When wurtzite AlN with Mg on 16.7% of the cation sites and Si on 16.7% of the cation sites ((0001) film at +3% biaxial strain, one quasi-random Al32Mg8Si8N48 cell, single domain) is calculated with r2SCAN+rVV10 (remark: this method missed its lab check), the piezoelectric constant d33,f of a clamped film (along its normal) is 7.91 pm/V.
When PF* → F* + P* on Ru/Si-terminated CsCl-type RuSi(110) is calculated with RPBE//rev-vdW-DF2 (remark: not checked against measurements), the reaction energy (each species adsorbed separately) is -0.50 eV.
When the O atom (of those within 4 Å) whose 1s level changes most at interstitial H (charge -1) in amorphous GaZnO_x (Ga/Zn = 1/5) is calculated with r2SCAN ΔSCF (remark: not checked against measurements; a learned potential made the glass; without the cell's charged background, about 0.2 eV higher per unit of positive charge; some sites include a lasting rearrangement of the glass; most sites probably have a lower form), the core-level O 1s binding-energy shift (relative to its element's mean in the defect-free film, mean over 8 sites) is -0.29 eV, the core-level O 1s binding-energy shift (relative to its element's mean in the defect-free film, lowest of 8 sites) is -0.94 eV and the core-level O 1s binding-energy shift (relative to its element's mean in the defect-free film, highest of 8 sites) is 0.73 eV.
When an isolated Ir adatom on Cl-terminated Si(100)-(2×1) (one Cl per dimer atom) is calculated with rev-vdW-DF2 (remark: the same calculation in r2SCAN+rVV10 missed its lab check on metal adatoms; the adatom is metastable, as it's lower once it enters or rearranges the surface; it lies within the top layers, so is no ordinary adatom), the adsorption energy from the free atom (negative if bound) is -5.996 eV.